First-principles data

Task: estimate the PET-OMat-S (machine-learned potential) result for the (110) Ti₅NbCo₄ surface in P4/mmm, #123 (t_film = 4.2 Å).
Answer: γ_surf 1.67 J/m^2

Task: estimate the MACE-MPA-0 (machine-learned potential) result for a neutral Ir-on-Ge antisite in CuIrGeS4 in Imma (28-atom cell, from the pure elements).
Answer: formation enthalpy -0.25 eV

Q: What does DFT-HSE06 give for the (100) KNa₂P surface in Pmmn, #59 (t_film = 19.6 Å)?
A: The γ_surf is 0.47 J/m^2.

Task: estimate the MS0 result for the (10-10) surface of YGa3Al2 in P-3m1 (3.9 Å film).
Answer: WF 4.32 eV

Task: estimate the DFT-r2SCAN result for Ac4CoCl5 in C2/m.
Answer: DOS within ~0.4 eV of EF 0.378 states/eV per atom

Q: What does DFT-PBEsol give for a neutral tin-on-germanium antisite defect (next to 3 Si and 1 Sn) in Sn₂Si₄C₃Ge₃ in P1, #1 (24 atoms/cell)?
A: The DOS within ~0.4 eV of EF is 0.207 states/eV per atom.

Q: What does DFT-r2SCAN give for niobium-site indium in D022 NbPd₃ (1 of 9 replaced)?
A: The DOS within ~0.4 eV of EF is 0.460 states/eV per atom.

Task: estimate the DFT-HSE06 result for Ru₄FeGa₅ in P4/mmm, #123.
Answer: DOS within ~0.2 eV of EF 0.341 states/eV per atom, spin polarization near EF -18.66 % and largest on-site spin moment 2.598 Bohr magnetons